Calculated properties

When the (11-20) surface of Co3Cu (R-3m) (3.7 Å film) is calculated with PBEsol (remark: doubtful), the spin polarisation near the Fermi level is -73.26 %.

We ran r2SCAN on the (110) surface plane of NiAu (P4/nmm) (film thickness 8.0 Å) (remark: doubtful) and found that its spin polarisation near the Fermi level is -64.23 %.

When Co(Nb) (q = 0) in Nb₂Co₃Cu (R-3m) (calculated in a cell of 24 atoms) is calculated with HSE06, the spin polarisation near the Fermi level is 13.00 % and the largest spin moment on one atom is 2.078 μB.

When V(Ca) (q = 0) in Ca₂Cr₃O₈ (C2/m) (calculated in a cell of 26 atoms) is calculated with r2SCAN+rVV10, the spin polarisation near the Fermi level is 100 %, the net spin moment of the cell is 10 μB and the largest spin moment on one atom is 1.867 μB.

When the (110) surface plane of CoNi₃Cu₂ (P4mm) (film thickness 3.5 Å) is calculated with r2SCAN+rVV10 (remark: doubtful), the spin polarisation near the Fermi level is -54.75 %.

When Mn(Pd) (10-fold site) in Pd₅S₂ (P-1) (1 out of 20) is calculated with LDA, the spin polarisation near the Fermi level is 1.96 %, the net spin moment of the cell is 4.082 μB and the largest spin moment on one atom is 3.734 μB.

When Cr(Nb) (site 1 of 2) in ZrNb₂MoS₈ (P3m1) (1 out of 6) is calculated with r2SCAN+rVV10, the spin polarisation near the Fermi level is -45.83 %.

When V(Cr) (q = 0) in CrRu₅Si₄ (P4/mmm) (calculated in a cell of 40 atoms) is calculated with r2SCAN (remark: not the ground state), the spin polarisation near the Fermi level is 33.85 %, the net spin moment of the cell is 5.58 μB and the largest spin moment on one atom is 2.402 μB.